With GGA-PBEsol, we obtain for triclinic AlGaP2S6Se2 (space group P1, no. 1) a mixing enthalpy with respect to P1 AlPS3Se and P1 GaPS3Se of 0.043 meV atom⁻¹.